Formula & Space group & Case & Theory & Result \\
\hline
monoclinic Zr₃CN₂ & C2/m, #12 & +3% uniaxial strain along [100], other dimensions held & PBE & ⟨dNN⟩ 2.316 Å; shortest C nearest-neighbour distance 2.302 Å; longest C bond length in the first coordination shell 2.372 Å \\
Na2ClBr & R-3m & on the lattice of Ag2ClBr & LDA & ⟨dNN⟩ 2.710 Å; mean Na-site bond distance (CN = 6) 2.736 Å \\
orthorhombic SiO₂ & Pna2₁, #33 & +1.5% shear strain between [100] and [010] & PBE & ⟨dNN⟩ 1.626 Å; shortest Si nearest-neighbour distance 1.625 Å; longest Si bond length in the first coordination shell 1.627 Å \\
CdCl₂ & - & 2D sheet, +0.8% biaxial strain in its plane & PBEsol & ⟨dNN⟩ 2.636 Å; vertical distance between the top and bottom atoms 2.843 Å; shortest Cl nearest-neighbour distance 2.636 Å; longest Cl bond length in the first coordination shell 2.636 Å \\